1. MgGeO3 [P21/m], +3% uniaxial strain along [010]: rev-vdW-DF2 energy difference ΔE with respect to the unstrained lattice 8.446 meV per atom, uniaxial stress (+ tensile, − compressive) 7.429 GPa
2. MoW₅Ir₄Ni₂ [No. 8], +2.4% biaxial strain in (001), no Poisson relaxation: DFT-r2SCAN (remark: doubtful) energy difference ΔE with respect to the unstrained lattice 33.11 meV per atom
3. titanium(III) sulfide [No. 148], uniaxially strained by +3% along [112̄0]: PET-OMAD-S (machine-learned potential) energy difference ΔE with respect to the unstrained lattice 5.355 meV per atom, uniaxial stress (+ tensile, − compressive) 3.451 GPa
4. V2CoNiSi2 [P-4m2], +1% biaxial strain in the (001) plane, other dimensions held: MACE-MPA-0 (machine-learned potential) energy difference ΔE with respect to the unstrained lattice 3.348 meV per atom, average in-plane stress (tensile positive) 3.846 GPa